Computed values

* Ru(chd)(CO)3 adsorbed on Ru(10-15) precovered with 11.8 H per nm², 1.69 nm² cell, chd: 1,3-cyclohexadiene: rev-vdW-DF2 (remark: an adsorbed state may be short-lived) minimum Ru-Ru bond length between adsorbate and surface 2.71 Å, nearest surface Ru distance from adsorbate C 2.01 Å, nearest surface Ru distance from adsorbate O 2.18 Å, maximum Ru-C bond length within the adsorbate 2.29 Å, d_max(C-C) within the adsorbate 1.53 Å, maximum C-O bond length within the adsorbate 1.32 Å